formula	symmetry	system	functional	remark	result
BaPb2(SO4)3	P1	-	r2SCAN meta-GGA	-	calculated energy gap 4.93 eV
Mn2Co	Imma	-	r2SCAN meta-GGA	-	atomic volume 12.6 Å^3/atom
Ga2 Ge1 I8	C2/m	-	r2SCAN+rVV10	-	ρ 4.62 g/cc; energy above the convex hull of competing phases 11 meV atom⁻¹; E_coh per atom 2.43 eV/atom
As12 Be8 P3 Sb1 Sn8	C2	-	r2SCANh	-	calculated E_gap with SO coupling 1.22 eV; ρ 5.05 g/cc; energy above the convex hull of competing phases 15 meV atom⁻¹
As4 Be1 Cd1 Sn2	I-42m	-	r2SCAN meta-GGA	-	formation energy per atom -0.21 eV/atom
Ca1 Mn2 O4	Pbcm	(100) face	r2SCAN+U	with the H2O split	H2O adsorption energy (ΔE_ads) at a cationic metal or metalloid center -1.13 eV; relative energy of adsorption ΔEad(H2O) − ΔEad(NH3) at a surface metal or metalloid ion -0.30 eV
O12 Re1 Tm6	R-3	-	r2SCAN meta-GGA	4f moments left out; the magnetic order is undecided	net spin moment 0.05 μ_B/atom
CaCu2Al5	Immm	-	r2SCAN, from the Fermi surface	-	⟨ωp⟩ 5.22 eV
Zr3Al3C5	P63/mmc	(0001) surface	r2SCAN meta-GGA	on the Al side of (0001), nearest to Al	dissociative adsorption barrier of gas-phase H2 (r2SCAN) 0.3 eV; TS energy for H2 bond scission calculated with the r2SCAN meta-GGA 0.30 eV
Al1 B2 Bi1 O6	C2	-	HSE06 hybrid DFT	-	calculated Eg (direct) 6.03 eV
Mn2 Ni4 Zr3	P-1	-	r2SCAN meta-GGA	-	formation energy per atom -0.34 eV/atom
Tl2HgSnSe4	I-42m	-	HSE06 hybrid DFT	-	net spin moment 0.00 μ_B/atom
Cs2 S3 Sn1	C2/m	(11-1) face	HSE06, as a correction to r2SCAN+rVV10	edges about 0.6 eV deeper on a face of like energy	IP_HSE06 5.28 eV; HSE06 electron affinity of the most stable surface 1.77 eV
orthorhombic perovskite sodium metatantalate	Pnma	-	the study of doping limits (r2SCAN, against HSE06's band edges)	-	n-type doping limit below the CBM -0.63 eV
barium chlorate	Fdd2	-	HSE06 hybrid DFT	-	Nv*K* (electrons, HSE06) 2.3; me* (HSE06, lightest direction) 2.34 m_e; HSE06 conduction-band effective mass in the heavy-mass direction 14.69 m_e; HSE06 minimum direct CB1–CB2 splitting near the CBM 0.00 eV; assured Fermi surface complexity factor for electrons from HSE06 2.3; assured HSE06 electron DOS effective mass 5.75 m_e
Zn5TeS4	R3m	-	r2SCAN+rVV10	-	formation energy per atom -0.83 eV/atom